Simulation summary

compound	system	method	remark	activation energy Ea measured from the adsorbed state [eV]	ΔETS (vs. separated reactants) [eV]	transition-state energy relative to the adsorbed products [eV]
low-cristobalite SiO₂(101) carrying 4.9 single (Q³) SiOH groups per 100 Å²	reaction O-W(NtBu)2(NMe2)* + N2H4 → O-W(NtBu)2(NHNH2)* + HNMe2 (co-reactant's ligand exchange; following O-H* + W(NtBu)2(NMe2)2 → O-W(NtBu)2(NMe2)* + HNMe2; the grafted W is bonded to one O of the surface), slab area 1.63 nm² per cell	rev-vdW-DF2//r2SCAN+rVV10	r2SCAN+rVV10 missed its lab check on barriers; a higher saddle may lie on the way; a lower path may exist	1.18	0.41	0.89